Calculated properties

[r2SCAN + SOC] vendidaite (Al₂(SO₄)(OH)₃Cl·6H₂O): magnitude of the valence-band spin splitting = 0.00 meV, valence-band spin-splitting coefficient α = 0.00 eV Å, conduction-band spin splitting = 0.00 meV, conduction-band spin-splitting coefficient α = 0.00 eV Å
[r²SCAN] La₃Mg₂Sn₄ in C2/m, #12 (remark: metallic, and in good metals electrons carry most of the heat): bulk modulus divided by modulus of rigidity = 1.75, longitudinal wave speed cL = 4.01 km/s, transverse wave speed cT = 2.28 km/s, Debye sound velocity vD = 2.54 km/s, Debye temperature (ΘD) = 246 K, κL,min = 0.51 W m-1 K-1